Simulation summary

At the r2SCAN+rVV10 level, rhombohedral Br1 Li1 Sr1 Te1 in R3̄m, No. 166 shows a nearest neighbours (Li–Te) of 2.80 Å and a nearest neighbours (Sr–Br) of 3.05 Å.
At the r2SCAN+rVV10 level, triclinic Au2 Cu1 F8 in P1̄, No. 2 shows a nearest neighbours (Cu–F) of 1.87 Å and a nearest neighbours (Au–F) of 1.91 Å.
According to r2SCAN meta-GGA, tetragonal La1 Nb1 Ru2 Ta1 in I4̄m2, No. 119 has a nearest neighbours (Nb–Ru) of 2.58 Å, a nearest neighbours (Ta–Ru) of 2.58 Å and a nearest neighbours (La–Ru) of 3.39 Å.
At the r2SCAN meta-GGA level, Hf4Co4Ge7 in I4/mmm shows a nearest neighbours (Co–Ge) of 2.41 Å, a nearest neighbours (Ge–Ge) of 2.46 Å and a nearest neighbours (Hf–Ge) of 2.71 Å.
According to r2SCAN meta-GGA, trigonal Na₄Ti₅O₁₂ has a nearest neighbours (Ti–O) of 1.83 Å and a nearest neighbours (Na–O) of 2.30 Å.
At the r2SCAN meta-GGA level, orthorhombic Cu1 S5 Sb1 Sr2 in Cmc2₁, No. 36 shows a nearest neighbours (Cu–S) of 2.20 Å, a nearest neighbours (Sb–S) of 2.49 Å and a nearest neighbours (Sr–S) of 2.93 Å.
According to r2SCAN meta-GGA, orthorhombic Ga1 La1 Rh1 Y1 in Amm2, No. 38 has a nearest neighbours (La–Rh) of 2.56 Å, a nearest neighbours (Rh–Ga) of 2.65 Å and a nearest neighbours (Y–Ga) of 2.95 Å.
According to r2SCAN meta-GGA, orthorhombic Cu6 Ge1 In1 in Pmm2, No. 25 has a nearest neighbours (Cu–Cu) of 2.54 Å, a nearest neighbours (Cu–Ge) of 2.59 Å and a nearest neighbours (Cu–In) of 2.67 Å.